r2SCAN+rVV10 predicts that a single platinum adatom at an A-type step, with its square microfacet, on Rh(111) (remark: this method missed its lab check on metal adatoms; the slab's magnetism may be an artefact) has an adsorption energy at the step's foot, from the free atom (negative if bound) of -6.142 eV.

r2SCAN+rVV10 predicts that a single iron adatom at an A-type step, with its square microfacet, on Ag(111) (remark: this method missed its lab check on metal adatoms) has an adsorption energy at the step's foot, from the free atom (negative if bound) of -3.088 eV.

r2SCAN+rVV10 gives a single Bi adatom at a close-packed step of V(110) (remark: this method missed its lab check on metal adatoms; the adatom is metastable, as it's lower once it enters or rearranges the surface) an adsorption energy at the step's foot, from the free atom (negative if bound) of -4.630 eV.

r2SCAN+rVV10 predicts that a single Au adatom at an A step (with a square microfacet) of Mg(0001) (remark: this method missed its lab check on metal adatoms; the adatom is metastable, as it's lower once it enters or rearranges the surface) has an adsorption energy at the step's foot, from the free atom (negative if bound) of -4.549 eV.

r2SCAN+rVV10 predicts that a single Zn atom adsorbed at a close-packed step of Ni(100) (remark: this method missed its lab check on metal adatoms) has an adsorption energy at the step's foot, from the free atom (negative if bound) of -2.562 eV.

RPBE gives a lone Au adatom on stepped Hf(0001) at the B step (triangular microfacet) (remark: the same calculation in r2SCAN+rVV10 missed its lab check on metal adatoms) an adsorption energy at the step's foot, from the free atom (negative if bound) of -4.046 eV.

PBEsol gives a single Ag atom adsorbed at a close-packed step of Pt(100) (remark: the same calculation in r2SCAN+rVV10 missed its lab check on metal adatoms) an adsorption energy at the step's foot, from the free atom (negative if bound) of -3.506 eV.

r2SCAN+rVV10 predicts that a lone Zn adatom on stepped Ir(111) at the B step (triangular microfacet) (remark: this method missed its lab check on metal adatoms; the program warned about an electronic state) has an adsorption energy at the step's foot, from the free atom (negative if bound) of -2.874 eV.